Calculated properties

| formula | case | method | separation of the gallium and chlorine atoms between which the reaction forms a bond [Å] | MBO of the Ga–Cl bond that forms in the reaction |
|---|---|---|---|---|
| entrance-channel complex of the gas-phase ZrCl4 + Ga(CH3)3 → Zr(CH3)Cl3 + Ga(CH3)2Cl exchange reaction | multiplicity: singlet | ωB97X-D3(BJ) | 2.40 | 0.48 |
| product complex for the gas-phase ligand-exchange reaction WO2Cl2 + Ga(CH3)3 → WO2(CH3)Cl + Ga(CH3)2Cl | multiplicity: singlet | ωB97X-D3(BJ) | 2.35 | 0.53 |